Crystal  Space group  Case  Method  avg. 1NN radial relaxation around the defect (+ outward, − inward) [angstrom]  Maximum change in position of a host atom [angstrom]
rhombohedral Sr₂Rh₃Zn  R3̄m, No. 166  neutral rhodium-site vacancy, 24-atom cell  DFT (r2SCAN)  0.023  0.127
CaPtPdAl2  P4/nmm  neutral Ca vacancy, 40-atom cell  DFT (r2SCAN)  -0.020  0.080
La2YScO6  Pm  neutral O vacancy (site 6 of 6), 30-atom cell  DFT (r2SCAN)  0.055  0.130
trigonal CdGeTeO₆  P312, No. 149  neutral oxygen-site vacancy, 27-atom cell  hybrid DFT (HSE06)  0.049  0.378
monoclinic Mg₃YCu₈  Cm, No. 8  neutral copper-site vacancy (site 4 of 4), 36-atom cell  DFT (r2SCAN)  -0.001  0.043
rhombohedral SrLa₃Rh₈  R3m, No. 160  neutral rhodium-site vacancy (site 1 of 4), 36-atom cell  DFT (r2SCAN)  0.048  0.152
La3Y2LuO9  P3m1  neutral Y vacancy (site 1 of 2), 30-atom cell  DFT (r2SCAN)  0.192  0.435
tetragonal Fe₄CoAl  P4/mmm, No. 123  neutral aluminum-on-iron antisite (14-fold site), 24-atom cell  DFT (r2SCAN)  0.035  0.088